DFT results

crystal & space group & method & result \\
\hline
Sc$_{2}$Nb$_{4}$Zn$_{3}$C$_{3}$ & C2/c, #15 & r2SCAN & Fermi-level DOS projected onto Sc 3d orbitals (per eV per Sc atom) 0.63; Fermi-level DOS projected onto Nb 4d orbitals (per eV per Nb atom) 0.73; Fermi-level DOS projected onto Zn 3d orbitals (per eV per Zn atom) 0.017; Fermi-level DOS projected onto C 2p orbitals (per eV per C atom) 0.13 \\
Ti2AlB2 & Cmmm & r2SCAN & Fermi-level DOS projected onto Ti 3d orbitals (per eV per Ti atom) 0.65; Fermi-level DOS projected onto Al 3p orbitals (per eV per Al atom) 0.086; Fermi-level DOS projected onto B 2p orbitals (per eV per B atom) 0.067 \\
Mn4GeS8 & R-3m & r2SCAN & Fermi-level DOS projected onto Mn 3d orbitals (per eV per Mn atom) 0.41; Fermi-level DOS projected onto Ge 4s orbitals (per eV per Ge atom) 0.17; Fermi-level DOS projected onto Ge 4p orbitals (per eV per Ge atom) 0.089; Fermi-level DOS projected onto S 3p orbitals (per eV per S atom) 0.36 \\
Fe2B3 & P63/mmc & r2SCAN & Fermi-level DOS projected onto Fe 3d orbitals (per eV per Fe atom) 0.58; Fermi-level DOS projected onto B 2p orbitals (per eV per B atom) 0.040 \\
NbVW14 & Cmmm & r2SCAN & Fermi-level DOS projected onto Nb 4d orbitals (per eV per Nb atom) 0.26; Fermi-level DOS projected onto V 3d orbitals (per eV per V atom) 0.50; Fermi-level DOS projected onto W 5d orbitals (per eV per W atom) 0.29 \\
LaBN & Cmcm, #63 & r2SCAN & Fermi-level DOS projected onto La 5d orbitals (per eV per La atom) 0.32; Fermi-level DOS projected onto La 4f orbitals (per eV per La atom) 0.080; Fermi-level DOS projected onto B 2p orbitals (per eV per B atom) 0.23; Fermi-level DOS projected onto N 2p orbitals (per eV per N atom) 0.14 \\
Sc$_{5}$Co$_{4}$Ru & P4/mmm, #123 & r2SCAN & Fermi-level DOS projected onto Sc 3d orbitals (per eV per Sc atom) 0.25; Fermi-level DOS projected onto Co 3d orbitals (per eV per Co atom) 0.17; Fermi-level DOS projected onto Ru 4d orbitals (per eV per Ru atom) 0.22 \\
La$_{4}$AuTeSe$_{2}$ & P2/m, #10 & r2SCAN+rVV10 & Fermi-level DOS projected onto La 5d orbitals (per eV per La atom) 1.06; Fermi-level DOS projected onto La 4f orbitals (per eV per La atom) 0.14; Fermi-level DOS projected onto Au 5d orbitals (per eV per Au atom) 0.058; Fermi-level DOS projected onto Te 5s orbitals (per eV per Te atom) 0.003; Fermi-level DOS projected onto Te 5p orbitals (per eV per Te atom) 0.073; Fermi-level DOS projected onto Se 4p orbitals (per eV per Se atom) 0.11 \\